First-principles data

| Crystal | Space group | Case | Theory | Remark | Result |
|---|---|---|---|---|---|
| a free-standing (110) film of 12 cation layers cut from tetragonal (P42/nmc) ZrO2 | - | indexed on a 3.6 × 3.6 × 5.2 Å cell, bare | one-shot HSE06 on r2SCAN+rVV10 orbitals and geometries | not checked against measurements; it may have no barrier to the lower form; only metastable; the k-mesh can miss a band edge | electron affinity (from the bulk band edge, mean of both faces) 2.98 eV |
| zinc-blende Si0.5Ge0.5 | - | N_Si, an ordered alloy, charge 0, spin 1/2, about Td symmetry, nucleus: N with 4 Ge at 2.11 to 2.13 Å, part of the defect, 2.11 Å from the atom with the most spin | DD-PBE0 on HSE06 geometries | - | isotropic ¹⁴N hyperfine coupling a 204 MHz; axial ¹⁴N hyperfine coupling b (A∥ = a + 2b) 0.00 MHz; quadrupole coupling eQVzz/h of ¹⁴N 0.00 MHz; net spin on the atom (in its Voronoi cell) 0.085 electrons |
| outward diffusion of H at the W(110) surface | - | 1.8 H atoms/nm², from its most stable site 2.15 to 4.3 Å deep to that up to 2.15 Å deep | RPBE on rescaled rev-vdW-DF2 geometries | - | overall barrier (without zero-point energy) 0.42 eV |
| amorphous TiO2 | - | reaction Ti-O + NH3 → Ti-NH2 + H-O of one molecule with one Ti-O bond, at one 1.79 Å bond picked for a low product, with the attacked Ti bonded to 5 O, and the leaving O to 2 Ti at an angle of 138° to the bond | r2SCAN+rVV10 | not checked against measurements; a learned potential made the glass; other bonds change too; the search is unsure in glasses with a metal | energy of the molecule beside the bond before it reacts (relative to the free gas and the empty glass) -0.76 eV |
| the gas-phase dissociative electron attachment e⁻ + SiMe2(iBu) → SiMe2⁻ + iBu | - | - | B2GP-PLYP-D3(BJ)//ωB97X-D3(BJ) | not checked against measurements | thermochemical threshold energy at 0 K 2.18 eV |
| YIrGe2 | Immm | r2SCAN structure, axes a < b < c | r2SCAN + spin-orbit coupling | - | ballistic conductance per area (across the (111) plane) 0.386 ×10¹⁵ S/m² |
| Mo(NtBu)2(NMe2)2 adsorbed on bare Ru(0001) | - | undissociated, 0.63 molecules/nm² | r2SCAN+rVV10 | partly dissociated, with a bond stretched by over 18% | deformation energy of the surface 0.52 eV; deformation energy of the adsorbate 6.55 eV; interaction energy of the deformed adsorbate and surface -11.54 eV; nonlocal dispersion term of the adsorption energy -1.93 eV |
| gaseous HfH3(SH)⁺ | - | doublet, rearranged, cation of: trihydrido(sulfanyl)hafnium | ωB97X-D3(BJ) | - | zero-point energy 0.804 eV; lowest harmonic wavenumber 193 cm-1; highest harmonic wavenumber 3556 cm-1 |
| gas-phase dissociative ionization e⁻ + InF3(NHMe2) → InF2(NHMe2) + F⁺ + 2 e⁻ | - | - | B2GP-PLYP-D3(BJ)//ωB97X-D3(BJ) | not checked against measurements | thermochemical threshold energy at 0 K 22.18 eV |
| sinoite (Si2ON2) | - | Sb_Si | HSE06 | a charge may not be stable; the host's gap may be too narrow; this method missed its lab check | transition level above valence band (+1/0) 3.19 eV; transition level below conduction band (+1/0) 3.41 eV; transition level above valence band (0/-1) 3.27 eV; transition level below conduction band (0/-1) 3.33 eV |
| the gas-phase dissociative electron attachment e⁻ + InMeEt → InEt + CH3⁻ | - | - | PBE0-D3(BJ)//ωB97X-D3(BJ) | not checked against measurements | thermochemical threshold energy at 0 K 1.25 eV |
| lone Hf atom on a substrate-free pristine GaSe single layer | - | at its most stable site | r2SCAN+rVV10 | a lower state that displaces an atom of the sheet isn't counted | distance from the sheet's mid-plane 0.00 Å; Bader charge of Hf 1.28 e; Hirshfeld moment of Hf 0.00 μB; net spin moment 0 μB; shortest Hf-Ga distance 2.66 Å; shortest Hf-Se distance 3.07 Å |
| the aqueous cleavage of the Si-Ge bond of SiHF2-GeH3 (a cluster model of SiGe) by F⁻ | - | 3 further explicit waters, etchant at 1 mol/L, associative path | ωB97M-V/SMD//B3LYP-D4 | this method missed its lab check; no saddle was found, so a constrained structure stands in for it; in ωB97M-V/SMD it lies below a neighboring minimum, so is no barrier from that side | Gibbs energy of the first transition state relative to the separated reactants (Si-F forms, 25 °C) 27.6 kJ/mol |
| Y-doped monoclinic HfO2 (P21/c) with Y on 12.5% of cation sites and charge-compensating vacancies on 3.12% of O sites | - | fully relaxed Hf28Y4O62 supercell, one special quasi-random structure | HSE06 | - | mean static permittivity (at fixed strain) 16.8; lowest principal static permittivity (at fixed strain) 14.8; middle principal static permittivity (at fixed strain) 17.1; highest principal static permittivity (at fixed strain) 18.5 |
| gaseous In(iPr-fmd)2⁻ | - | singlet, rearranged, anion of: bis(N,N'-diisopropylformamidinato)indium | ωB97X-D3(BJ) | - | shortest In-N distance 2.327 Å |
| gaseous InMe3(OMe2) | - | name: (dimethyl ether)trimethylindium | binary-encounter-Bethe (BEB) theory on Hartree-Fock orbitals with an ωB97M-V threshold | not checked against measurements | peak total electron-impact ionization cross section 20.7 Å²; electron energy at the peak of the ionization cross section 76 eV |
| LaCl3(10-10) | - | reaction La(hfac)2* + Cl* → La vacancy + LaCl(hfac)2(g) at a top La atom (originally bonded to 8 Cl), 1.96 nm² cell | rev-vdW-DF2//r2SCAN+rVV10 | not checked against measurements | desorption energy of the etch product 3.81 eV |
| unimolecular decomposition of gaseous Cu(NH2)⁺ to NH2⁺ and atomic copper | - | - | ωB97M-V//ωB97X-D3(BJ) | not checked against measurements | dissociation energy at 0 K 5.80 eV |
| clean W(110) vs. amorphous SiO2 with 4.1 OH/nm² | - | initial uptake of dichlorobis(cyclopentadienyl)hafnium after the inhibitor aniline (100 Pa; a layer with a one-molecule gap in each cell wherever it stays), P_prec = 10 Pa | transition-state theory on r2SCAN+rVV10 (no better than guessing on published processes) | this method missed its lab check on sticking probabilities; first steps on ideal surfaces, not a film's selectivity; one patch of a glass that a learned potential made; the reference surface relaxed to a lower form; the slab has a lower form; this approach missed its lab check on selectivity; uptake on SiO2 may be too low; uptake on W(110) may be too high | log10 of the uptake rate on W(110) over that on SiO2 (250 °C) 3.0 |
| the gas-phase reaction Ti(NMe2)4(NH2Me) → Ti(NMe2)4 + MeNH2 | - | - | r2SCAN-D4//PBE0-D3(BJ) | not checked against measurements | bond dissociation enthalpy at 298 K 21.3 kJ/mol |
| Zr at the Σ9 (221)[1-10] symmetric tilt grain boundary in fcc Cu | - | one solute atom per 0.77 nm² | PBEsol | only its sign in r2SCAN was checked against measurements | Rice-Wang change in the work of separation per solute atom (negative if embrittling) (solute left where the cleavage finds it) 0.53 eV |
| reaction Cu(hfac)(vtms)* → Cu(hfac)* + vtms* on Al-terminated θ-CuAl2(001) precovered with 5.5 CH3 per nm² | - | 1.83 nm² cell, hfac: hexafluoroacetylacetonate, vtms: vinyltrimethylsilane, SiC5H12 | rev-vdW-DF2 | this method missed its lab check on clean surfaces' barriers; the saddle has no imaginary mode on a rigid slab; the surface itself rearranges; the layer rearranges into a higher form than its reference, and a lower one may exist; further bonds break past the saddle | energy of the transition state relative to the gas-phase reactant -0.99 eV |
| aqueous reaction HF + Si(OH)3(C(SiH3)3) → SiF(OH)3 + SiH3(CH(SiH3)2) | - | in pure water, 1 M undissociated molecules, continuum solvation only | ωB97M-V/SMD//B3LYP-D4 | checked against only a few measurements; the continuum hydrates HF too weakly | Gibbs energy of reaction at 25 °C -120.9 kJ/mol; electronic energy of reaction -103.5 kJ/mol |
| 4H-SiC | P63mc | Cu_Si, 4H polytype, charge 0, spin 3/2, on the hexagonal site of Si, about C3v symmetry, nucleus: Cu with 4 C at 2.01 to 2.02 Å, part of the defect and with the most spin | PBEsol on HSE06 geometries | - | net spin on the atom (in its Voronoi cell) 0.651 electrons |